First-principles data

1. L12 NbRu₃ (Pm3̄m, #221), Cd replacing Nb, 1 out of 8: DFT (r2SCAN) DOS within ~0.4 eV of E_F 1.112 states/eV per atom
2. BaCo2P2O8 (P-3): EV93 maximum local spin moment 2.618 μB
3. ordered AlAs₀.₂Sb₀.₈(1 0 0) slab (Imm2, #44), 6.4 Å slab: MACE-MPA-0 (machine-learned potential) surface energy σ 0.49 J/m2
4. VPt₂SSe₅ (Cm, #8), free-standing 2D crystal, 2L: DFT (LDA) (remark: doubtful) IP 5.16 eV
5. Nb₆CoRh (Pm3̄, #200): DFT (PBEsol) enthalpy of formation -0.17 eV per atom
6. Ge₉Si₂C (P3m1, #156), Sn replacing Si (site 2 of 2), 1 out of 6: GFN1-xTB (tight binding) DOS within ~0.4 eV of E_F 0.163 states/eV per atom
7. Mg3Y3IrPt2 (P31m), neutral Pt-on-Mg antisite, 27-atom cell: r2SCAN+SOC DOS within ~0.4 eV of E_F 0.584 states/eV per atom
8. H₄Hg₂N₂BrCl (Pmm2, #25): DFT (LDA) cell volume per atom 14.5 Å^3/atom
9. Ni₇As₂Te(1 0 0) slab (I4/mmm, #139), 3.8 Å slab: hybrid DFT (HSE06) DOS within ~0.2 eV of E_F 0.349 states/eV per atom
10. ordered InP₀.₂₅As₀.₇₅(0 1 0) slab (Pmn2₁, #31), 17.1 Å slab: hybrid DFT (HSE06) conduction band minimum below the vacuum level 4.13 eV
11. LuNi(0 1 0) slab (Pnma, #62), 4.0 Å slab: hybrid DFT (HSE06) calculated band gap 0.00 eV
12. ZrOTe (P4/nmm, #129), I replacing Te, 1 out of 8: DFT (r2SCAN) (remark: doubtful) total spin moment m_s of the cell 0.091 μB, maximum local spin moment 0.017 μB